First-principles data

Within GGA-PBEsol, the band of the O-H stretch of weakly hydrogen-bonded OH bonded to Si (3 modes per cell) at the reacting site after the step O-SiMe3* + WF6 → O-WF5* + SiMe3F (earlier: SiMe3(NMe2) binds at O-H and loses NMe2 as HNMe2) on hydroxylated (101) face of α-cristobalite SiO₂ with 4.9 OH nm⁻² present as single silanols (1.6 nm² per periodic cell) (remark: not checked against measurements; the product may have lower forms; rough, from few k-points) is found to have an IR intensity per cell summed over both in-plane directions of 1200 km/mol.